We ran PBE0 on LuO3Sc in P3m1 and found that its calculated band gap is 6.04 eV.
We ran PBEsol on ordered Ga1.5Al0.5NP in Cm and found that its shortest distance from N to its first shell of neighbours is 1.877 Å and its longest distance from N to its first shell of neighbours is 2.110 Å.